First-principles data

When a Ga substitutional on Ni in Cu₆NiPt (P4/mmm) (1/4 substitution) is calculated with PBEsol, the near-Fermi-level density of states (DOS, window half-width ≈ 0.4 eV) is 0.393 states/eV per atom.
When the CrCuAsBr (112̄0) surface (R3m) (5.6-Å-thick slab) is calculated with PBE, the net spin moment is 0.9 μB/atom.
We ran PBEsol on the Al₃Ni (112̄0) surface (R3̄m) (5.7-Å-thick slab) and found that its surface energy per unit area is 1.4 J/m^2.
When the (11-20) surface of WMoN2 (P-6m2) (4.3 Å film) is calculated with r2SCAN+rVV10 (remark: doubtful: it includes the strain energy of another functional's geometry), the surface energy per unit area is 2.5 J/m^2.